We ran HSE06 hybrid DFT on NH4At2 in P42/nmc and found that its calculated E_gap is 0.00 eV.

We ran r2SCAN+rVV10 on Ti3NbSe8 in R-3m and found that its calculated E_gap is 0.00 eV.

When SrPbCdO2Cl2 in Cm is calculated with HSE06 hybrid DFT, the calculated E_gap is 3.99 eV.

When Ni3(PO4)2·8H2O in C2/m is calculated with HSE06 hybrid DFT, the calculated E_gap is 5.64 eV.

When Cs2NbCl5F in I4mm is calculated with HSE06 hybrid DFT, the calculated E_gap is 2.05 eV.

When Rb2PdI3F in Amm2 is calculated with HSE06 hybrid DFT, the calculated E_gap is 1.54 eV.

We ran r2SCAN+U+rVV10 on Na3MnIn3Br8 in R-3m and found that its calculated E_gap is 2.40 eV.

We ran HSE06 hybrid DFT on Rb3NaTe2 in Ibam and found that its calculated E_gap is 2.66 eV.

We ran r2SCAN+rVV10 on C20O2I2F8 in P21/c and found that its calculated E_gap is 1.33 eV.

When MoS2 in P63/mmc is calculated with HSE06 hybrid DFT, the calculated E_gap is 1.75 eV.

We ran GW (G0W0 from r2SCAN) on Mg5CdS6 in C2/m and found that its calculated E_gap is 3.74 eV.

When K3CeAc2O6 in C2/m is calculated with HSE06 hybrid DFT, the calculated E_gap is 2.57 eV.

When CaPb2I6 in R-3m is calculated with HSE06 hybrid DFT, the calculated E_gap is 3.09 eV.

We ran r2SCAN+rVV10 on C10H16CdN6NiO2 in C2/c and found that its calculated E_gap is 3.58 eV.

We ran r2SCAN meta-GGA on Y2NiGa2 in C2/m and found that its calculated E_gap is 0.00 eV.

We ran HSE06 hybrid DFT on CuPuCl6 in C2/m and found that its calculated E_gap is 2.49 eV.

We ran HSE06 hybrid DFT on LiPuAsO in P4/nmm and found that its calculated E_gap is 0.00 eV.

We ran r2SCAN+U on V2SbO6 in P42nm and found that its calculated E_gap is 0.36 eV.

We ran r2SCAN meta-GGA on LuNiH4 in Cmcm and found that its calculated E_gap is 0.00 eV.

We ran HSE06 hybrid DFT on Na5LuMo4O16 in I41/a and found that its calculated E_gap is 5.29 eV.

We ran r2SCAN meta-GGA on Ti3MoIr2 in P4/mmm and found that its calculated E_gap is 0.00 eV.

We ran r2SCAN meta-GGA on Ru4Zn3 in I4/mmm and found that its calculated E_gap is 0.00 eV.

We ran HSE06 hybrid DFT on Na2TlPuCl6 in R3 and found that its calculated E_gap is 3.67 eV.

We ran r2SCAN+rVV10 on Pr6CoBr10 in P-1 (remark: 4f levels left out) and found that its calculated E_gap is 0.39 eV.